Compound & Symmetry & Case & Functional & Result \\
\hline
tetragonal Ti$_{2}$PbSrO$_{6}$ & #121 & [001] axis strained uniaxially by +1% & PBE & unit cell dimension a 5.564 Å; c 7.999 Å; ρ 6.526 g cm⁻³; average nearest-neighbor distance 2.123 Å; min. Sr–1NN distance 2.687 Å; maximum first-shell Sr–neighbour separation r$_{max}$ 2.928 Å \\
In6Ga2Te7S & Amm2 & at 3 GPa & PBE & volume 28.2 Å³/atom \\